At the LAK on r2SCAN geometries level, an O atom (bonded to 2 In and 2 Ga; 3.36 Å from the defect) at an O vacancy with one H 3.9 Å away (charge -1; as H on metal; the missing O was bonded to 1 In and 2 Ga; the metals nearest to the vacant site are In at 1.4 Å, Ga at 1.7 Å, Zn at 2.2 Å, Ga at 2.8 Å and Zn at 3.6 Å) in a-InGaZnO (In:Ga:Zn = 1:2:1) (remark: such values missed their lab check; a learned potential made the glass; metals trap two of the electrons, and in HSE06 such forms are almost never as stable as charge +1) shows an electric quadrupole coupling constant C_Q of the O-17 nucleus of 2.20 MHz. According to hybrid DFT (HSE06), Be on Al's site next to Si on Al's site in wurtzite AlN (space group P63mc) (charge +1, spin 1/2, about Cs symmetry, nucleus: N with 4 Al at 1.89 Å, 2.89 Å from the atom with the most spin) has a p-projected spin magnetization within the atom's PAW sphere of 0.033 electrons. At the DFT (r2SCAN) level, C on Si's site next to interstitial F in diamond cubic Si (space group Fd-3m) (net spin 1 μB at charge 0 and 0 μB at charge -1, in a metastable form at charge -1) (remark: one charge is never the lowest (negative U); one charge would lose its carrier to a band) shows a ΔQ (0/-1) of 1.88 amu^½ Å and a largest atom displacement on changing charge state, 0/-1 of 0.30 Å. At the r2SCAN on HSE06 geometries level, the (Nb_Zr + Y_Zr) complex in monoclinic zirconia (space group P2_1/c, monoclinic) (charge +1, spin 1/2, about C1 symmetry, nucleus: Zr with 7 O at 2.03 to 2.34 Å, 2.17 Å from the atom with the most spin) (remark: the isotropic part is numerically unsure by about 3 MHz; the isotropic part lacks core polarization; in a test radical the isotropic part was over 25% off the all-electron value) shows a ⁹¹Zr Fermi contact term A_iso of 9.07 MHz. According to r2SCAN ΔSCF on r2SCAN+rVV10 geometries, an N atom (in a molecule with no bond to the surface; bonded to 2 C and Ta; one of 5 alike) of intact adsorbed Ta(NMe2)5 on hydroxylated α-cristobalite SiO2(101) (single silanols, 4.9 OH/nm²) (adsorbate coverage of 0.61 per nm²) (remark: not checked against measurements; at best metastable, as a reacted form is lower) has a nitrogen 1s core-level binding-energy shift relative to N bonded to 2 C and Ta in gaseous Ta[N(CH3)2]5, mean of 5 atoms of this kind of 0.00 eV, an initial-state contribution to the N 1s core-level binding-energy shift relative to N bonded to 2 C and Ta in gaseous Ta(NMe2)5, averaged over 5 such atoms of 0.53 eV and a screening contribution to the N 1s binding-energy shift relative to N bonded to 2 C and Ta in pentakis(dimethylamido)tantalum vapour, averaged over 5 such atoms of -0.53 eV. According to ωB97M-V/C-PCM//B3LYP-D4, H3O⁺-mediated Si–O bond hydrolysis in SiF3–OSi(OH)3 (SiO2 cluster model) in aqueous solution (2 additional explicit H₂O, etchant at 1 mol L⁻¹, associative reaction path) (remark: this method missed its lab check; probably too high, as the hydronium must stay beside the bond) has a relative Gibbs energy of the pre-reactive complex (25 °C, separated reactants as zero) of 28.2 kJ/mol, a G(TS1) − G(separated reactants) for Si–O formation at 25 °C of 53.5 kJ/mol, a Gibbs free energy of the first intermediate (adduct) relative to the separated reactants at 25 °C of 49.1 kJ/mol, a Gibbs energy at 25 °C of the second transition state, where the silicon–oxygen bond forms, referenced to infinitely separated reactants of 76.2 kJ/mol, a G(INT2, adduct) − G(separated reactants) at 25 °C of 67.3 kJ/mol and a free energy of adduct intermediate IM3 with respect to the isolated reactants at 25 °C of 58.7 kJ/mol. At the DFT (r2SCAN) level, NaCl (sodium chloride) (space group Fm-3m, cubic) (tensile axis ∥ [100], all other σij = 0) shows a Na-Cl bond length (most elongated bond of this type) under a tensile strain of 0% of 2.799 Å, a Na-Cl bond length (most elongated bond of this type) under a tensile strain of 1% of 2.827 Å, a Na-Cl bond length (most elongated bond of this type) under a tensile strain of 2.5% of 2.869 Å, a Na-Cl bond length (most elongated bond of this type) under a tensile strain of 5% of 2.939 Å, a Na-Cl bond length (most elongated bond of this type) under a tensile strain of 7.5% of 3.009 Å and a Na-Cl bond length (most elongated bond of this type) under a tensile strain of 8.1% of 3.026 Å. At the DFT (PBEsol) level, Co (cobalt) (space group P6_3/mmc, hexagonal) ((0001)[1-100] shear with a fixed superimposed hydrostatic pressure of 8 GPa, other stresses relaxed to their hydrostatic values, stress and strain in excess of the hydrostatic preload) shows a d(Co–Co) (most elongated Co–Co bond, shear strain γ = 0%) of 2.415 Å, a d(Co–Co) (most elongated Co–Co bond, shear strain γ = 1.4%) of 2.432 Å, a d(Co–Co) (most elongated Co–Co bond, shear strain γ = 3.5%) of 2.460 Å, a d(Co–Co) (most elongated Co–Co bond, shear strain γ = 7%) of 2.524 Å, a d(Co–Co) (most elongated Co–Co bond, shear strain γ = 8.8%) of 2.569 Å and a d(Co–Co) (most elongated Co–Co bond, shear strain γ = 9.6%) of 2.594 Å. According to a mean-field microkinetic model on rev-vdW-DF2 (worse than guessing on published processes), thermal ALD of RhAl on Al/Rh-terminated RhAl(110) from Rh(acac)3, then AlH(CH3)2 (doses: 10 Pa for 2 s then 100 Pa for 10 s, with 5 s purges, acac: acetylacetonate) (remark: this model missed its lab check; the model has no sink for the precursor's carbon, so any that stays limits growth; the cycles deposit an excess of the co-reactant's metal, with solid C favoured; not yet steady) has a net Al deposition per ALD cycle at 400 °C of 30 atoms/nm² and a net Rh deposition per ALD cycle at 400 °C of 0.00 atoms/nm². According to r2SCAN+rVV10, the band of the O-H stretch of weakly hydrogen-bonded OH bonded to Ga and W (one mode per cell) at the reacting site before the step O-H* + O-WF5* → (O)2WF4* + HF (earlier: WF6 binds at O-H and loses F as HF) on amorphous InGaZnO4 with 6.9 OH per nm² (1.2 nm² cell) (remark: such values missed their lab check in r2SCAN+rVV10; one small patch, and a learned potential made the glass; rough for a hydrogen-bonded group) has a fundamental frequency in the Morse oscillator model of 3449 cm⁻¹. According to DFT (r2SCAN), cleavage along the (100) plane of CuBe (space group Pm-3m, cubic) (cleavage between adjacent Cu and Be planes spaced 1.34 Å apart) has an energy per unit area to pull the two half-crystals rigidly apart by 1.05 Å of 2.153 J/m^2, an energy per unit area to pull the two half-crystals rigidly apart by 1.4 Å of 2.835 J/m^2, an energy per unit area to pull the two half-crystals rigidly apart by 1.9 Å of 3.495 J/m^2, an energy per unit area to pull the two half-crystals rigidly apart by 2.6 Å of 3.998 J/m^2, an energy per unit area to pull the two half-crystals rigidly apart by 3.6 Å of 4.259 J/m^2 and a rigid separation energy in the large-separation limit of 4.345 J/m^2. According to rev-vdW-DF2, Rh(CH3C(O)CHC(CH2)O)(C2H4)2 adsorbed on Rh(100) (remark: some starts fell apart, so it may be short-lived) has a net atoms-in-molecules (AIM) charge of the adsorbate of -0.56 e, a work-function difference between the surface with and without the adsorbate, one adsorbate per 1.82 nm² of -0.72 eV and a wavenumber of the stiffest harmonic adsorbate mode of 3112 cm⁻¹.